First-principles data

According to r²SCAN, LaPdGa3 [I-4m2] has a formation energy from the elements of -0.77 eV atom⁻¹.
At the r²SCAN level, FePd5 [P-62m, #189] shows a formation energy from the elements of -0.11 eV atom⁻¹.
At the r2SCAN+U level, CeCl6K2Na [P2_1/c, #14] shows a formation energy from the elements of -2.41 eV atom⁻¹.
At the r²SCAN level, Ir2SiTi [Cmcm, #63] shows a formation energy from the elements of -0.88 eV atom⁻¹.
At the r²SCAN level, YFe6Si6 [P6/mmm] shows a formation energy from the elements of -0.35 eV atom⁻¹.
According to r2SCAN+U, Ba3MgO9U2 [P-3m1, #164] has a formation energy from the elements of -3.42 eV atom⁻¹.
At the r²SCAN level, CaSc3S4 [Cmmm] shows a formation energy from the elements of -2.16 eV atom⁻¹.
According to r²SCAN, Na2S4SrU [I-4m2, #119] has a formation energy from the elements of -1.86 eV atom⁻¹.
According to r2SCAN+rVV10, MnONH [R3m] has a formation energy from the elements of -1.08 eV atom⁻¹.
At the r2SCAN+rVV10 level, Cu2O4Sb2Se2Y [I4/mmm, #139] shows a formation energy from the elements of -1.56 eV atom⁻¹.
According to r²SCAN, Ga2IrRuY [I-4m2, #119] has a formation energy from the elements of -0.65 eV atom⁻¹.
At the r²SCAN level, La3Ge2 [P4/mbm] shows a formation energy from the elements of -0.84 eV atom⁻¹.